Simulation summary

| compound | space group | case | method | remark | result |
|---|---|---|---|---|---|
| BiAsSe | Pnma | - | DFT-r2SCAN | - | electronic density of states near the Fermi level (within about 0.4 eV) 0.079 states/eV per atom |
| Sc3CoAg2 | Cmmm | +2.4% biaxial strain in the (001) plane, other dimensions held | r2SCAN+rVV10 | - | electronic density of states near the Fermi level (within about 0.4 eV) 0.740 states/eV per atom; strain energy 13.84 meV atom⁻¹; average in-plane stress (tensile positive) 4.869 GPa |
| FeAu | R-3m | no spin | OFR2 | - | electronic density of states near the Fermi level (within about 0.4 eV) 2.078 states/eV per atom; energy relative to the ferromagnetically initialized state 929.6 meV per Fe atom |
| La4FeCuCo2Ge8 | Cm | at 2.5 GPa | r2SCAN+rVV10+SOC | - | electronic density of states near the Fermi level (within about 0.4 eV) 0.501 states/eV per atom |
| Ta11Cr | Cmmm | +0.8% biaxial strain in the (001) plane | SCAN+rVV10 | - | electronic density of states near the Fermi level (within about 0.4 eV) 1.241 states/eV per atom |
| Sc6SnGeS4 | C2/m | - | DFT-PBEsol | - | electronic density of states near the Fermi level (within about 0.4 eV) 0.569 states/eV per atom |
| Hf2ZrCo9 | R-3m | - | DFT (LDA) | - | electronic density of states near the Fermi level (within about 0.4 eV) 1.530 states/eV per atom |
| Zn2SbMn3O8 | R-3m | - | DFT-PBEsol | not the ground state | electronic density of states near the Fermi level (within about 0.4 eV) 0.276 states/eV per atom; spin polarisation in the vicinity of the Fermi level 74.45 %; shear modulus (VRH average) 52.30 GPa; isotropic Young's modulus in the Voigt–Reuss–Hill (VRH) scheme 140.8 GPa; second-order elastic constant C11 222.1 GPa; second-order elastic constant C12 118.6 GPa |
| Zr5SSe5Te4 | P3m1 | - | r2SCAN+D3(BJ) | - | electronic density of states near the Fermi level (within about 0.4 eV) 0.240 states/eV per atom |
| VAu6Cu | P4/mmm | - | DFT (LDA) | - | electronic density of states near the Fermi level (within about 0.4 eV) 0.754 states/eV per atom; maximum local spin moment 2.263 μB |
| C26H12Br4FeO2S12 | C2/c | -2% biaxial strain in the (001) plane | rVV10 | - | electronic density of states near the Fermi level (within about 0.4 eV) 0.118 states/eV per atom; spin polarisation in the vicinity of the Fermi level -40.10 %; maximum local spin moment 3.631 μB; strain energy 0.751 meV atom⁻¹; average in-plane stress (tensile positive) -0.393 GPa |
| HgScAu | P63/mmc | - | DFT-PBEsol | - | electronic density of states near the Fermi level (within about 0.4 eV) 0.537 states/eV per atom; total energy with respect to the P-62m structure -29.11 meV atom⁻¹ |